Computed values

wurtzite MgTe (+4.5% (10-10) biaxial strain, out-of-plane dimension fixed) was studied in DFT-PBEsol, where its static relative permittivity equals 8.7. When unstrained MgTe (β, wurtzite, P63mc) is measured, the static permittivity is 6.1.
Li2PtF6 (P4_2/mnm, No. 136) (ε_biax = +3% in the (001) plane) was studied in DFT-PBEsol, where its static relative permittivity equals 6.8.
GaF3 (R-3c) was studied in DFT-PBEsol, where its static relative permittivity equals 6.6.
LiH (Fm-3m, No. 225) was studied in DFT-PBE, where its static relative permittivity equals 14.9. Experimentally, LiH (Fm-3m) has a static permittivity of 12.9 (298 K, 7Li isotope).
LiOH (P4/nmm, No. 129) (uniaxial strain ε = -2.4% along [110]) was studied in r2SCAN+D3(BJ), where its static relative permittivity equals 6.7.
c-Na3SbS4 (uniaxial strain ε = -2% along [111]) was studied in DFT-PBEsol, where its static relative permittivity equals 13.7.
Mg3CdO4 (Pm-3m, No. 221) (ε_biax = +2% in the (001) plane) was studied in DFT-PBEsol, where its static relative permittivity equals 25.1.
Within DFT-PBEsol, Cd2LaSbO6 (R-3, No. 148) is found to have a static relative permittivity of 21.8.